Calculations on nitrogen-doped ZnSe with a dopant concentration of 10^19.55 cm⁻³, grown at 900 °C with anion share 0 and a hydrogen partial pressure of 10^0 bar with r2SCAN yield a log10 of the p-type carrier density in 1/cm³ of 18.41, a compensating charge density (log10 of the value in cm⁻³) of 17.53 and a chemical-potential supersaturation of 0.0509 eV.